First-principles data

bare a-HfO2, reaction Ru(tmm)(CO)3 → RuC7H6O3* (in which its C bonds to the surface's O; Ru(tmm)(CO)3 = tricarbonyl(trimethylenemethane)ruthenium), 1.19 nm² surface unit cell; HSE06-D3(BJ)//r²SCAN+rVV10 (remark: r2SCAN+rVV10 missed its lab check on barriers; one patch of a glass that a learned potential made); ETS relative to the separated reactants -0.80 eV
bare W(110), reaction Mo(CO)6 → Mo(CO)5* + CO* at a full inhibitor layer of aniline (bound by aniline → C6H6N* + ½ H2; 2.7 per nm²), 1.48 nm² cell; optB88-vdW//r²SCAN+rVV10 (remark: not checked against measurements; the top may be a constrained point on the way into the layer); ETS relative to the separated reactants -0.13 eV; increase in TS energy caused by the inhibitor, relative to the uninhibited surface, each at its best site 4.37 eV
clean Ru(0001) surface, reaction [C8H17S]* + Hf(NMe2)4 → NMe2* + [C8H17S]Hf(NMe2)3 (Hf(NMe2)4 = tetrakis(dimethylamido)hafnium) at a full inhibitor layer of 1-octanethiol (bound by OctSH → C8H17S* + ½ H2; 5.7 per nm²), less one molecule per cell,, 1.57 nm² surface unit cell; optB88-vdW//r²SCAN+rVV10 (remark: not checked against measurements; from a constrained structure, not a true saddle; the reference layer relaxed to a lower form); ETS relative to the separated reactants 4.13 eV; barrier height measured from the adsorbed state 4.97 eV